| formula | space group | system | method | remark | result |
|---|---|---|---|---|---|
| TiTaPtAl<sub>3</sub> | Amm2 | - | DFT (r2SCAN) | - | unit cell dimension a 3.888 Å; unit-cell edge length b 3.876 Å; lattice parameter c 12.41 Å; ρ 8.964 g/cc; nearest-neighbor distance averaged over all atoms 2.745 Å; min. internuclear distance 2.745 Å |
| Sr2NiO3Cl | P4/nmm | (100) surface, 5.7 Å film | HISS | - | magnetic moment per atom 0.14 μB/atom |
| Pb<sub>3</sub>O<sub>4</sub> | Pbam | Tl<sub>Pb</sub> center (site 1 of 2), doped with 16.7% thallium | hybrid DFT (HSE06) | doubtful | total spin magnetic moment of the cell 0.000 Bohr magnetons; maximum site-projected spin moment 0.000 Bohr magnetons |
| Mg3Au2Zn | P4/mmm | (101) surface, 9.4 Å film | DFT (LDA) | - | work function Φ 3.65 eV |
| BaAuO2 | P63/mmc | F substituting for O, 1 in 16 | TM | - | substitution energy E<sub>sub</sub> -2.29 eV |
| Hf3N | P6322 | - | AM05 | - | N(E) within ~0.4 eV of E<sub>F</sub> 0.542 states/eV per atom |
| Ti2NbZn3 | P4/mmm | Ta substituting for Ti, 1 in 8 | DFT (r2SCAN) | - | substitution energy E<sub>sub</sub> 0.39 eV |
| LaInAl | Pnma | - | hybrid DFT (HSE06) | - | bulk modulus B<sub>0</sub> 62 GPa |
| Pd6HfGe4 | P-6m2 | - | HISS | - | volume per atom 15.6 Å³/atom |
| CuHg<sub>2</sub>BSe<sub>4</sub> | I-4 | Al<sub>B</sub> center, 1 out of 5 | DFT (r2SCAN) | - | unit cell dimension a 5.796 Å; lattice parameter c 10.94 Å; mean dopant-site bond length (CN = 4) 2.382 Å; ΔV<sub>atom</sub>/V<sub>atom</sub> 2.398 % |
| KBr<sub>3</sub> | R-3m | Te<sub>Br</sub> center (2-fold site), 1 out of 24 | DFT-PBEsol | - | total spin magnetic moment of the cell 1 Bohr magnetons; maximum site-projected spin moment 0.481 Bohr magnetons |
| AgGaSTe | Cc | (010) surface, 4.2 Å thin film | mBEEF | - | electron affinity (EA) 3.67 eV |
| Zr<sub>3</sub>PtPd<sub>2</sub>Zn<sub>3</sub> | P-62m | (10-10) surface, 6.2 Å thin film | PBEsol+DMFT | - | maximum PM-phase persistent d-shell moment 0.017 Bohr magnetons; largest instantaneous d-electron local moment 0.750 Bohr magnetons; QP mass enhancement 1.003 |
| Pd3AuIn | Cmcm | (100) surface, 6.9 Å film | DFT-PBEsol | - | surface energy γ 1.34 J/m2 |
| SiSn | C2 | neutral Sn vacancy (site 3 of 3), 30-atom cell, Sn-rich | PET-OMAD-S (machine-learned potential) | - | formation energy E<sub>f</sub> 1.61 eV |
| Mg<sub>2</sub>Ag<sub>2</sub>BiSb | Imma | - | DFT-PBEsol | doubtful: the cell and its end members may not have kept one structure | enthalpy of mixing ΔH<sub>mix</sub> from the P4/nmm end members MgAgBi and MgAgSb 5.302 meV per atom |
| HgTe | F-43m | Ca<sub>Hg</sub> center, 1 out of 16 | DFT (r2SCAN) | - | unit cell dimension a 6.608 Å; mean dopant-site bond length (CN = 4) 3.039 Å; ΔV<sub>atom</sub>/V<sub>atom</sub> 1.528 % |
| SrCdAsI | R-3m | - | DFT (r2SCAN) | - | direction-averaged hole mass m<sub>h</sub> (harmonic mean) 0.336 m₀ |
| BaAgVTe3 | P21/m | (001) surface, 9.5 Å film | hybrid DFT (HSE06) | - | magnetic moment per atom 0.33 μB/atom |
| K<sub>2</sub>SrSnCl<sub>6</sub> | R3 | Ba<sub>K</sub> center (site 2 of 2), 1 out of 6 | DFT-PBEsol | - | total spin magnetic moment of the cell 1 Bohr magnetons; maximum site-projected spin moment 0.241 Bohr magnetons |
| gamma-TiAl | P4/mmm | Mo<sub>Al</sub> center, 1 out of 16 | hybrid DFT (HSE06) | - | N(E) within ~0.4 eV of E<sub>F</sub> 0.595 states/eV per atom |
| Ru2Rh2Co3 | R3m | - | vdW-DF2 | - | N(E) within ~0.2 eV of E<sub>F</sub> 1.331 states/eV per atom; spin polarization near the Fermi level -24.37 %; maximum site-projected spin moment 1.725 Bohr magnetons |
| Li2MgCoF6 | R3 | neutral F vacancy (site 1 of 2), 40-atom cell | DFT (r2SCAN) | doubtful: the cell's symmetry or starting geometry may have kept it from a lower structure | mean outward displacement of first-shell atoms from the defect site 0.159 Å; maximum displacement of a host atom from its unrelaxed position 0.311 Å |
| AuSb<sub>2</sub>F<sub>12</sub> | P-1 | - | SevenNet-0 (machine-learned potential) | doubtful: it includes the strain energy of another functional's geometry | formation energy from the elements -1.92 eV atom⁻¹ |